A surface Al atom (bonded to 3 N and F; 1.8 Å below the adsorbate-free surface's top heavy atom) beside intact adsorbed H2O on AlN(0001) with 75% F coverage relative to the top-layer Al sites (coverage 1.00 per nm²) was studied in r2SCAN+rVV10 (remark: the slab has an unscreened polarization field; a bond of the surface opens), where its shortest Al-N bond distance equals 1.86 Å, its maximum bond distance r_max(Al–N) equals 1.94 Å and its d(Al–F) equals 1.92 Å.